the reaction SeOCl2(g) → SeOCl(g) + Cl(g) was studied in ωB97M-V//ωB97X-D3(BJ) (remark: not checked against measurements), where its bond dissociation energy (BDE) at 0 K equals 2.15 eV.
an unsupported 6-cation-layer ZrO2 (101) slab cleaved from the tetragonal P42/nmc phase (indexed with a = 3.6 Å, b = 3.6 Å, c = 5.2 Å, clean slab, 2 Zr replaced by Y in the middle layers, with 1 O vacancy, per 45 Å² cell) was studied in r²SCAN+rVV10 (remark: not checked against measurements; the doped film is only metastable), where its energy of solution of cubic bixbyite Y2O3 with formation of monoclinic ZrO2 equals -0.106 eV per Y and its magnitude of the dopant-induced change in the vacuum potential step across the slab equals 0.05 eV.
SiH(SiH3)2-H + F⁻ (aqueous Si-H cleavage, Si cluster model) (1 further explicit water, etchant at 1 mol/L, associative path) was studied in LC-ωPBE-D3(BJ)/SMD//B3LYP-D4 (remark: this method missed its lab check; with so few waters the separated reactants lie too high, so the etchant seems too reactive), where its effective activation Gibbs energy at 25 °C (maximum rise above the lowest preceding minimum, reactants included) equals 83.2 kJ/mol and its log10 of the reaction rate per bond in 1/s from the Eyring equation at 25 °C with 1 M etchant equals -1.8.
gaseous IrMeF2⁻ (doublet, anion of: difluoro(methyl)iridium) was studied in ωB97X-D3(BJ), where its Hirshfeld charge on Ir equals -0.03 e, its charge on the methyl ligand from Hirshfeld population analysis equals -0.22 e, its Hirshfeld charge on each F atom equals -0.38 e, its unpaired spin population on iridium from Hirshfeld analysis equals 0.88, its integrated Hirshfeld spin density on the methyl group equals -0.01 and its Hirshfeld ρ_s per F atom equals 0.06.
Within DFT-PBEsol, adsorbed atomic H on the (110) surface of Mo (molybdenum) [Im-3m, no. 229] (surface: vicinal (5 4 -1) (no reconstruction), step-edge direction: [1-11], terrace width: 11.5 Å, coverage: 1 H per 8.1 Å of step, adsorption site: step, coordination: 2 Mo (step edge) + 1 Mo (terrace)) is found to have a vertical distance above the unrelaxed step edge of 1.03 angstrom, a lateral position relative to the bulk-terminated step edge (lower-terrace side positive) of -0.85 angstrom and a nearest H–Mo separation of 1.92 angstrom.
IrSn4 [Ccce] (r2SCAN structure, axes c < a < b) was studied in r²SCAN + Boltzmann transport with a constant relaxation time (remark: this method missed its lab check on Hall coefficients for a constant mean free path), where its 295 K ordinary Hall coeff. (low field, B along a, − for electrons, + for holes) equals 3.18 ×10⁻¹⁰ m³/C, its weak-field ordinary Hall coefficient at 295 K with the magnetic field along the b axis equals 6.48 ×10⁻¹⁰ m³/C, its normal Hall coefficient at 295 K in a weak magnetic field parallel to c (negative for n-type conduction) equals 5.64 ×10⁻¹⁰ m³/C and its ordinary Hall effect (OHE) coefficient averaged over orientations at 295 K (weak field, negative for electrons) equals 5.10 ×10⁻¹⁰ m³/C.
Within ωB97M-V//ωB97X-D3(BJ), the gas-phase dissociation ZrMeCl3⁺ → ZrMeCl2⁺ + Cl (remark: not checked against measurements) is found to have a dissociation energy at 0 K of 2.76 eV.
Within HSE06 + transition-state theory with r²SCAN prefactors, a V_O filled by two H in amorphous In-Ga-Zn-O, In:Ga:Zn = 1:3:6 (averaged across sites) (remark: a learned potential made the glass; not checked against measurements; a larger cell would probably lower r2SCAN's barrier at some sites) is found to have a log10 k, k in s⁻¹, for the lowest-barrier conversion of two H on metals into H2, charge state 0, 100 °C of -4.0, a log10 k, k in s⁻¹, for the lowest-barrier conversion of two H on metals into H2, charge state 0, 250 °C of 1.0 and a log10 k, k in s⁻¹, for the lowest-barrier conversion of two H on metals into H2, charge state 0, 400 °C of 3.7.
Within DFT (r2SCAN), an In atom (bonded to 5 O; to 6 O without the defect; 2.44 Å from the defect) at an O vacancy (charge +2; the missing O was bonded to 2 In and 2 Ga; nearest metals In at 2.2 Å, Ga at 2.2 Å, Ga at 2.3 Å, In at 2.4 Å and In at 3.0 Å) in amorphous In-Ga-Zn oxide (In:Ga:Zn = 3:2:1) (remark: not checked against measurements; a learned potential made the glass; includes a lasting rearrangement of the glass; without the cell's charged background, about 0.2 eV higher per unit of positive charge; with the core hole its sign may differ) is found to have an In 1s binding energy shift in the initial-state approximation, relative to the In mean in the pristine film of 0.16 eV and an In 1s BE shift (initial state only, same atom, defective minus pristine) of 0.01 eV.
The reaction O-H* + HfCl4 → O-HfCl3* + HCl on amorphous SiO2 surface bearing 4.1 OH groups per nm² (1.45 nm² of surface per supercell) was studied in r²SCAN+rVV10 (remark: this method missed its lab check on barriers; one patch of a glass that a learned potential made; the slab has a lower form), where its E_TS − E_IS, with the adsorbed state as initial state (IS) equals 0.59 eV and its E_TS − E(separated reactants) equals -0.73 eV.
Within r²SCAN+rVV10//rev-vdW-DF2, the reaction cyclo[C(CH3)CH2CH2CH2CH]* → cyclo[C(CH3)CH2CH2CHCH]* + H* on Ir(211) (remark: the same calculation in rev-vdW-DF2 missed its lab check) is found to have an E_TS − E_IS, with the adsorbed reactant as initial state of 0.26 eV and an E_TS − E(gas-phase reactant) of -2.39 eV.
Within rev-vdW-DF2, tau-Ni23B6 (remark: only collinear orders in a small cell were searched) is found to have a total magnetization per formula unit of 1.68 μB and a max. atomic moment of 0.35 μB.